We ran DFT (r2SCAN) on Ti6MnSe2 in P-62m and found that its nearest neighbours (Ti–Mn) is 2.42 Å and its nearest neighbours (Ti–Se) is 2.65 Å.
We ran DFT (r2SCAN) on monoclinic LaRhAl11 in C2/m and found that its resistivity times mean free path along worst axis is 18.8 ×10⁻¹⁶ Ω m².
When Sr2Pd4Sn3 in Cmce is calculated with DFT (r2SCAN), the absorption of a small sphere in water (400 to 700 nm) is 29 μm²/μm³ and the absorption of a small sphere in water (700 to 1350 nm) is 5.3 μm²/μm³.
When tetragonal TiTaMoRu in P4mm is calculated with DFT (r2SCAN), the interband ε2 (3 eV) is 20 and the interband ε2 (5 eV) is 17.
We ran DFT (r2SCAN) on Hf2Rh5Sb in Pbam and found that its volume is 15.8 Å³ per atom.
We ran DFT (r2SCAN) on Ti6NbSb in Amm2 and found that its log moment slope with log volume is 2.56 and its hydrostatic bulk modulus is 114 GPa.
We ran DFT (r2SCAN) on ruthenium-99 Mössbauer spectra of tetragonal SrRu4Ge6 in I-42m and found that its isomer shift against Ru metal (Ru) is -0.36 mm/s, its quadrupole coupling (Ru) is 0.45 mm/s, its field gradient Vzz (Ru) is 5.84 ×10²¹ V/m² and its field gradient's asymmetry (Ru) is 0.50.
We ran r2SCAN+rVV10 on orthorhombic Rb2PdIBr3 in Amm2 and found that its energy above hull is 22 meV/atom, its cohesive energy is 2.99 eV/atom, its density is 4.07 g/cm³ and its formation energy with spin-orbit coupling is -1.264 eV/atom.
We ran DFT (r2SCAN) on ScNi5Si2 in Immm and found that its resistivity times mean free path along worst axis is 21.1 ×10⁻¹⁶ Ω m².
When rhombohedral Ni7(TeO3)6Cl2 in R-3 is calculated with r2SCAN+U, the sizes of spin moments (with spin-orbit coupling, Ni) is 1.68 μB.
When orthorhombic V6Cr5Rh in Immm is calculated with DFT (r2SCAN), the field gradient Vzz (Rh) is 1.65 ×10²¹ V/m² and the field gradient's asymmetry (Rh) is 0.09.
When Mg2In2Se5 in P-3m1 is calculated with r2SCAN+SOC, the r2SCAN gap with the coupling is 0.96 eV.